Calculated properties

ScIn5Sb2Te4 (space group P1) | SevenNet-l3i5 (machine-learned potential) | volume per atom: 29.9 Å^3/atom